First-principles data

MnCoGa intermetallic in I4mm, (110) surface, t_film = 4.2 Å | HSE | calculated band-gap energy 0.00 eV
indium mercury selenide In4HgSe3 in Pmn2_1 | GGA-PBEsol | frequency of the lowest Γ-point optical mode (negative values denote imaginary frequencies) 20.62 1/cm
zinc-blende aluminum monophosphide, Ir substitutional on Al (IrAl), substituted fraction x = 1/27 | HSE06+SOC (remark: doubtful) | total spin magnetic moment of the cell 1.982 μB | max. atomic spin moment ms 0.753 μB
aluminum zirconium tantalum oxide AlZrTaO6 in P4_2nm | HSE | calculated direct band gap 4.470 eV
Zr4S7Se in Cm, sheet, 1 layer | DFT-LDA | ionization potential 6.44 eV
lanthanum oxide La3O8 in P-31m | MACE-MPA-0 (machine-learned potential) | max. Γ phonon freq. (computed cell) 379.4 1/cm
Cd3SSe2 in Cc, P substitutional on S (PS), substituted fraction x = 1/6 | GGA-PBEsol | substitution energy E_sub 2.25 eV
titanium molybdenum carbide TiMoC, (110)-oriented film, ~8 Å thick, outermost Ti replaced by V | GGA-PBEsol | ⟨dNN⟩ 2.011 Å | thickness d from the bottommost to the topmost atom 5.902 Å | substituent–host NN distance in the slab 1.939 Å
W5Mo4 intermetallic in C2/m, (100) surface, t_film = 18.9 Å | HSE | DOS within ~0.2 eV of EF 0.628 states/eV per atom
scandium indium gallium nitride ScInGaN3 in C2/m, Sn substitutional on Ga (SnGa) (site 1 of 2), substituted fraction x = 1/4 | r²SCAN | substitution energy E_sub 2.03 eV
palladium platinum germanide PdPtGe in I-4m2, (100) surface, t_film = 9.9 Å | PET-MAD-S 1.6 (machine-learned potential) | surface energy 1.34 J m⁻²
potassium chloride KCl2 in C2/m, (010) surface, t_film = 4.3 Å | GGA-PBEsol | ionization potential 6.42 eV
Ti3TaRu2 intermetallic in P4/mmm, (110) surface, t_film = 4.3 Å | SOGGA (remark: doubtful: it includes the strain energy of another functional's geometry) | surface energy 2.56 J m⁻²
ScHf2Si2 in P4/mbm, (100) surface, 10.5 Å film | HSE03+SOC | DOS within ~0.2 eV of EF 0.737 states/eV per atom
Zr3CoNi2Al3 in P-62m, (10-10) surface, 11.7 Å film | DFT-LDA | DOS within ~0.2 eV of EF 0.850 states/eV per atom
RbCl2F in Cm, (010) surface, t_film = 4.6 Å | DFT-LDA | electron affinity (EA) 3.80 eV
orthorhombic LaTiO3 in Pnma, (100) surface, 8.4 Å film | r2SCAN+D3(BJ)-ATM | DOS within ~0.2 eV of EF 0.505 states/eV per atom
La2Au4InGa3 intermetallic in P-4m2, neutral missing Au atom (VAu) (site 3 of 3), 30-atom cell, μi = μi(pure element) | GGA-PBEsol | formation energy 1.43 eV
Sr2Zn3As2O2 in I4/mmm, (100) surface, t_film = 8.1 Å | vdW-DF3-opt2 | ionization potential 3.99 eV
La2Rh2Zn intermetallic in C2/c, (001) surface, t_film = 3.8 Å | optB88-vdW (remark: doubtful: it includes the strain energy of another functional's geometry) | surface energy 1.44 J m⁻²
Zn2GaNO2 in Cmc21, (100) surface, 4.8 Å film | HISS | electron affinity (EA) 2.80 eV
NiAu4Cu3 in Pmmm, neutral Cu vacancy (next to 8 Au, 2 Cu and 2 Ni), 32-atom cell | vdW-DF3-opt2 | DOS within ~0.4 eV of EF 0.523 states/eV per atom
strontium tantalum oxide SrTa4O11 in P6_322 | DFT-LDA (remark: doubtful: it includes the strain energy of another functional's geometry) | ΔEf -3.36 eV/atom
cooperite (platinous sulfide), Mo substitutional on Pt (MoPt), substituted fraction x = 1/16 | BEEF-vdW (remark: doubtful) | substitution energy E_sub 2.27 eV
yttrium germanide Y5Ge3 in P6_3/mcm, Al substitutional on Ge (AlGe), substituted fraction x = 1/12 | r2SCAN+rVV10 | DOS within ~0.4 eV of EF 0.536 states/eV per atom
Ti2N2O in Cmc2_1 | HSE | electron effective mass m* 0.85 m_0
Y2CuS2Te2O14 in P-1 | r²SCAN | max. atomic spin moment ms 0.676 μB
CoNi2Zn in I4/mmm, neutral Ni vacancy, 32-atom cell | GGA-PBEsol | DOS within ~0.4 eV of EF 1.138 states/eV per atom | spin polarisation in the vicinity of the Fermi level -59.07 % | total spin magnetic moment of the cell 18.28 μB | max. atomic spin moment ms 1.575 μB
ScPt3Al2 intermetallic in P6_3/mmc, neutral Pt-on-Sc antisite (PtSc), 48-atom simulation cell | AM05 | DOS within ~0.4 eV of EF 0.321 states/eV per atom
zirconium titanium nitride Zr2Ti2N3 in C2/m | PET-OMAD-S (machine-learned potential) | ΔEf -1.81 eV/atom
Ti3TaNb, (110) film, about 10 Å thick (on the ordered crystal's own axes) | GGA-PBEsol | DOS within ~0.2 eV of EF 1.619 states/eV per atom
potassium thallium telluride KTlTe2 in I4/mcm, Pb substitutional on Tl (PbTl), substituted fraction x = 1/8 | HISS | max. atomic spin moment ms 0.115 μB